First-principles data

Task: estimate the r2SCAN with semicore states result for an O atom (bonded to 1 In, 1 Ga and 1 Zn at 1.82 to 2.20 Å) in amorphous InGaZnO4 with a low mass density of 4.75 g cm⁻³ (melt-quench model no. 6, without defects) (remark: such values missed their lab check; a learned potential made the glass).
Answer: ¹⁷O C_Q 5.74 MHz

Task: estimate the LAK on r2SCAN geometries result for an O atom (bonded to 1 In, 1 Ga and 2 Zn at 2.01 to 2.21 Å) in a-In–Ga–Zn–O with cation ratio In:Ga:Zn = 1:3:6 (melt-quench model no. 4, without defects) (remark: such values missed their lab check; a learned potential made the glass).
Answer: ¹⁷O C_Q -2.17 MHz

Q: What does r²SCAN give for an O atom (bonded to 4 Zn; 3.48 Å from the defect) at interstitial H (charge +1; as a hydroxyl; nearest metals Zn at 2.4 Å, Zn at 2.4 Å, Zn at 2.5 Å, Zn at 2.9 Å and Zn at 2.9 Å) in amorphous In-Zn oxide (In:Zn = 1:3) (remark: such values missed their lab check; a learned potential made the glass)?
A: The ¹⁷O C_Q is -1.11 MHz and the asymmetry parameter η of the electric field gradient tensor is 0.48.

Task: estimate the LAK on r2SCAN geometries result for an O atom (bonded to 1 In and 2 Ga at 1.89 to 2.05 Å) in a-In–Ga–Zn–O with cation ratio In:Ga:Zn = 2:1:1 (melt-quench model no. 4, without defects) (remark: such values missed their lab check; a learned potential made the glass).
Answer: ¹⁷O C_Q 3.64 MHz

Q: What does LAK on r2SCAN geometries give for an O atom (bonded to 4 Zn; 2.77 Å from the defect) at an O vacancy holding one H (charge +1; as H on metal; the missing O was bonded to 1 Ga and 2 Zn; nearest metals Ga at 1.9 Å, Zn at 2.0 Å, Zn at 2.6 Å, Zn at 2.8 Å and Zn at 2.9 Å) in amorphous GaZnO_x (Ga/Zn = 1/5) (remark: such values missed their lab check; a learned potential made the glass; includes a lasting rearrangement of the glass)?
A: The ¹⁷O C_Q is -1.87 MHz.

Q: What does LAK on r2SCAN geometries give for an O atom (neighbours In at 2.10 Å (which has 6 O), In at 2.15 Å (5 O), In at 2.27 Å (6 O), In at 2.28 Å (5 O); 2.4 Å from the defect) at interstitial H (charge -1; as H on metal; nearest metals In at 1.8 Å, In at 2.0 Å, Ga at 2.1 Å, In at 2.6 Å and In at 3.5 Å) in a-In–Ga–Zn–O with cation ratio In:Ga:Zn = 4:2:3 (remark: such values missed their lab check; a learned potential made the glass; usually not the lowest form at this charge)?
A: The ¹⁷O C_Q is -1.33 MHz and the asymmetry parameter η of the electric field gradient tensor is 0.81.

Task: estimate the r²SCAN result for an O atom (bonded to 4 In; 2.75 Å from the defect) at an O vacancy (charge +2; the missing O was bonded to 4 In; nearest metals In at 2.5 Å, In at 2.6 Å, In at 2.6 Å, In at 2.8 Å and In at 3.3 Å) in In2O3 in the amorphous state (remark: such values missed their lab check; a learned potential made the glass).
Answer: ¹⁷O C_Q 3.53 MHz and asymmetry parameter η of the electric field gradient tensor 0.44

Task: estimate the r²SCAN result for an O atom (bonded to 3 Ga; 2.02 Å from the defect) at an O vacancy holding one H (charge +1; as H on metal; the missing O was bonded to 3 Ga; nearest metals Ga at 1.7 Å, Ga at 1.9 Å, Ga at 2.1 Å, Ga at 3.3 Å and Ga at 3.4 Å) in amorphous Ga2O3 (remark: such values missed their lab check; a learned potential made the glass).
Answer: ¹⁷O C_Q 5.85 MHz and asymmetry parameter η of the electric field gradient tensor 0.51

Task: estimate the HSE06 on r2SCAN geometries result for an O atom (bonded to 1 In and 3 Zn; 3.71 Å from the defect) at an O vacancy (charge 0; the missing O was bonded to 3 In; nearest metals In at 1.8 Å, In at 1.9 Å, In at 2.3 Å, Zn at 3.1 Å and Zn at 3.2 Å) in amorphous In-Zn oxide (In:Zn = 1:5) (remark: such values missed their lab check; a learned potential made the glass).
Answer: ¹⁷O C_Q -2.94 MHz

Task: estimate the r2SCAN with semicore states result for an O atom (bonded to 2 In, 1 Ga and 1 Zn at 1.86 to 2.26 Å) in a-In–Ga–Zn–O with cation ratio In:Ga:Zn = 1:2:1 (melt-quench model no. 1, without defects) (remark: such values missed their lab check; a learned potential made the glass).
Answer: ¹⁷O C_Q -1.73 MHz

Task: estimate the LAK on r2SCAN geometries result for an O atom (bonded to 4 In at 2.07 to 2.42 Å) in a-In–Ga–Zn–O with cation ratio In:Ga:Zn = 3:1:2 (melt-quench model no. 4, without defects) (remark: such values missed their lab check; a learned potential made the glass).
Answer: ¹⁷O C_Q -3.00 MHz

Task: estimate the r²SCAN result for an O atom (bonded to 2 In and 2 Zn; 2.83 Å from the defect) at an O vacancy holding one H (charge +1; as H on metal; the missing O was bonded to 3 In and 1 Zn; nearest metals In at 2.0 Å, In at 2.3 Å, In at 2.5 Å, Zn at 2.6 Å and Zn at 2.6 Å) in amorphous In-Zn oxide (In:Zn = 1:1) (remark: such values missed their lab check; a learned potential made the glass).
Answer: ¹⁷O C_Q -2.36 MHz and asymmetry parameter η of the electric field gradient tensor 0.61

Q: What does r²SCAN give for an O atom (bonded to 2 In and 1 Ga; 3.21 Å from the defect) at an O vacancy (charge +2; the missing O was bonded to 2 In and 1 Ga; nearest metals Ga at 2.5 Å, In at 2.5 Å, In at 2.6 Å, Ga at 2.7 Å and In at 3.4 Å) in amorphous InGaO_x (In/Ga = 1/1) (remark: such values missed their lab check; a learned potential made the glass)?
A: The ¹⁷O C_Q is 6.03 MHz and the asymmetry parameter η of the electric field gradient tensor is 0.47.

Q: What does LAK on r2SCAN geometries give for an O atom (bonded to 1 In and 2 Ga at 1.83 to 2.19 Å) in amorphous InGaO_x (In/Ga = 2/1) (melt-quench model no. 1, without defects) (remark: such values missed their lab check; a learned potential made the glass)?
A: The ¹⁷O C_Q is 6.30 MHz.

Q: What does LAK on r2SCAN geometries give for an O atom (bonded to 1 Ga and 3 Zn; 3.77 Å from the defect) at interstitial H (charge -1; as H on metal; nearest metals Zn at 1.7 Å, Zn at 1.8 Å, Zn at 2.2 Å, Zn at 2.7 Å and Zn at 2.9 Å) in amorphous In-Ga-Zn oxide (In:Ga:Zn = 1:1:4) (remark: such values missed their lab check; a learned potential made the glass; usually not the lowest form at this charge)?
A: The ¹⁷O C_Q is -2.59 MHz.

Q: What does HSE06 on r2SCAN geometries give for an O atom (neighbours Ga at 1.83 Å (which has 4 O), Zn at 1.90 Å (3 O), Zn at 2.01 Å (4 O); 2.82 Å from the defect) at an O vacancy (charge 0; the missing O was bonded to 1 Ga and 3 Zn; nearest metals Zn at 1.5 Å, Ga at 1.7 Å, Zn at 2.0 Å, Zn at 3.1 Å and Zn at 3.2 Å) in amorphous GaZnO_x (Ga/Zn = 1/2) (remark: such values missed their lab check; a learned potential made the glass)?
A: The ¹⁷O C_Q is 4.22 MHz and the asymmetry parameter η of the electric field gradient tensor is 0.05.